| Crystal | Symmetry | System | Functional | Result |
|---|---|---|---|---|
| TiCo$_{4}$Au | F-43m, No. 216 | Nb incorporated on the Ti sublattice ($\mathrm{Nb_{Ti}}$), 1/4 substitution | LDA | density of states within about 0.4 eV of the Fermi energy 1.366 states/eV per atom; spin polarization near the Fermi level -56.37 %; M$_{tot}$ per cell 16.42 μ_B; highest spin moment of any atom 1.219 μ_B |
| PdSn5 | Fmmm | Co substituting for Pd, 1 in 4 | r2SCAN | density of states within about 0.4 eV of the Fermi energy 0.474 states/eV per atom |
| Mg$_{6}$IrPd$_{2}$ | P-3m1, No. 164 | - | MS0 | density of states within about 0.4 eV of the Fermi energy 0.337 states/eV per atom |
| ordered Ta$_{0.5}$Nb$_{0.5}$Cr$_{2}$ | I-4m2, No. 119 | - | r2SCAN | density of states within about 0.4 eV of the Fermi energy 0.995 states/eV per atom; alloy formation enthalpy from the Fd-3m parent compounds TaCr$_{2}$ and NbCr$_{2}$ -0.043 meV atom⁻¹ |
| NiNb2S6 | C2/m | neutral S interstitial, 27-atom cell | r2SCAN | density of states within about 0.4 eV of the Fermi energy 0.206 states/eV per atom |
| Pd$_{5}$Ag$_{2}$Te | I4mm, No. 107 | neutral vacancy on the Te sublattice ($\mathrm{V_{Te}}$), 32-site supercell | HISS | density of states within about 0.4 eV of the Fermi energy 0.311 states/eV per atom |
| TaTi$_{2}$Sn$_{2}$Se$_{10}$ | P3m1, No. 156 | neutral vacancy on the Sn sublattice ($\mathrm{V_{Sn}}$) (site 1 of 2), 45-site supercell | r2SCAN+D3(BJ) | density of states within about 0.4 eV of the Fermi energy 0.470 states/eV per atom |
| Mn6N | C2/m | neutral N vacancy, 28-atom cell | r2SCAN+rVV10 | density of states within about 0.4 eV of the Fermi energy 1.130 states/eV per atom |
| Hf3Ti2Sb3 | P63/mcm | Nb substituting for Ti, 12.5% Nb | PBEsol | density of states within about 0.4 eV of the Fermi energy 0.836 states/eV per atom |
| Hf$_{3}$Ir$_{5}$B$_{2}$ | P4/mbm, No. 127 | - | r2SCAN | density of states within about 0.4 eV of the Fermi energy 0.271 states/eV per atom |
| Ca$_{2}$Ir$_{4}$InGe$_{3}$ | P-4m2, No. 115 | As incorporated on the Ge sublattice ($\mathrm{As_{Ge}}$) (4-fold site), As doping level: 6.67% | HSE06 | density of states within about 0.4 eV of the Fermi energy 0.303 states/eV per atom |
| InGa$_{4}$As$_{3}$Sb$_{2}$ | R3m, No. 160 | Pb incorporated on the Ga sublattice ($\mathrm{Pb_{Ga}}$) (next to 3 As and 1 Sb), 1/12 substitution | HSE06 | density of states within about 0.4 eV of the Fermi energy 0.086 states/eV per atom |